According to SevenNet-0 (machine-learned potential), NaReO4 [I41/a] has an E_form of -1.85 eV atom⁻¹. Measurements on NaReO4 (I41/a) find a formation enthalpy of -1042 kJ/mol, or -1.8 eV/atom (298.15 K).

According to PET-OMAD-S (machine-learned potential), Hf2WTi2C5 [R3m] has an E_form of -0.77 eV atom⁻¹.

At the r2SCAN+D3(BJ) level, BiSbSeS2 [R3m] (remark: doubtful: it includes the strain energy of another functional's geometry) shows an E_form of -0.38 eV atom⁻¹.

At the LAK level, ordered GaP0.5As0.5 [Pmc2_1] (remark: doubtful: it includes the strain energy of another functional's geometry) shows an E_form of -0.50 eV atom⁻¹.

According to DFT-PBE, CoPdSi2 [P2_1/m] has an E_form of -0.54 eV atom⁻¹.

At the DFT (r2SCAN) level, GeN2OSi [P2_1] shows an E_form of -1.24 eV atom⁻¹.

According to DFT-PBE, BaPbSr2Hf4O12 [P4/mmm] has an E_form of -3.18 eV atom⁻¹.

According to PET-OMAD-S (machine-learned potential), ordered Hf0.25Zr0.75S2 [C222] has an E_form of -1.49 eV atom⁻¹.

According to r2SCAN+rVV10, Pb4SnS3Te2 [I4mm] (remark: doubtful: it includes the strain energy of another functional's geometry) has an E_form of -0.55 eV atom⁻¹.

At the DFT-PBEsol level, a freestanding sheet of Bi2Sb4Se3Te6 shows an E_form of -0.16 eV atom⁻¹.

At the DFT-PBEsol level, rutile O2W shows an E_form of -1.98 eV atom⁻¹. In the lab, O2W (monoclinic, P21/c) shows a formation enthalpy of -589.5 kJ/mol, or -2.037 eV/atom (298 K).

At the DFT (r2SCAN) level, rhombohedral BiFeO3 [R3c] (remark: not the ground state; doubtful: it includes the strain energy of another functional's geometry) shows an E_form of -1.45 eV atom⁻¹.

At the SCAN level, Zr2TaTiSi8 [Cm] (remark: doubtful: it includes the strain energy of another functional's geometry) shows an E_form of -0.49 eV atom⁻¹.

At the rVV10 level, GeSb2Te4 [R3m] shows an E_form of -0.11 eV atom⁻¹. In experiments on GeSb2Te4 (layered tetradymite-like, R-3m), the formation enthalpy is -79.14 kJ/mol (298 K, silver-saturated, extrapolated from 455-505 K, EMF of galvanic cells).

According to DFT-PBE, BiSeTeTl [R3m] (remark: doubtful: it includes the strain energy of another functional's geometry) has an E_form of -0.36 eV atom⁻¹.

At the DFT-PBE level, FeB-type NiY shows an E_form of -0.43 eV atom⁻¹.

According to PET-OMat-S (machine-learned potential), AlGa2In3S4Te4 [Pm] has an E_form of -0.37 eV atom⁻¹.

At the LAK level, Al2PAs [Pm] (remark: doubtful: it includes the strain energy of another functional's geometry) shows an E_form of -0.66 eV atom⁻¹.

According to DFT-PBE, NbMoSe4 [Cm] (remark: doubtful: it includes the strain energy of another functional's geometry) has an E_form of -0.74 eV atom⁻¹.

According to PET-OMAD-S (machine-learned potential), NbW3S5Se3 [Cm] (remark: doubtful: it includes the strain energy of another functional's geometry) has an E_form of -0.86 eV atom⁻¹.

According to DFT-PBE, AlAs3GaIn [P3m1] (remark: doubtful: it includes the strain energy of another functional's geometry) has an E_form of -0.33 eV atom⁻¹.

At the PET-OMat-S (machine-learned potential) level, C3Hf2Zr [P2/m] shows an E_form of -0.97 eV atom⁻¹.

At the DFT-PBEsol level, CoHfNiSi2 [I-4m2] shows an E_form of -0.80 eV atom⁻¹.

At the PET-OMAD-S (machine-learned potential) level, a freestanding sheet of Bi2Sb2SeTe5 [Pm] (1 monolayer) (remark: doubtful: it includes the strain energy of another functional's geometry) shows an E_form of -0.17 eV atom⁻¹.